Simulation summary

DFT-PBEsol gives tetragonal MnFeCo3Ni3 (P4mm) a DOS within ~0.2 eV of EF of 1.083 states/eV per atom, a spin polarization near the Fermi level of -21.75 % and a maximum atom-resolved spin moment of 2.923 μB.